{"formula": "Nb₄SbSe₈ (001) surface", "sg": "F4̄3m", "case": "15.8 Å film", "xc": "optB88-vdW", "D(E) averaged from about 0.2 eV below to about 0.2 eV above E_F [states/eV per atom]": 0.477}
{"formula": "Ti₄TaRu₃Al₂ (110) surface", "sg": "P4mm", "case": "8.5 Å film", "xc": "PBEsol", "D(E) averaged from about 0.2 eV below to about 0.2 eV above E_F [states/eV per atom]": 0.671}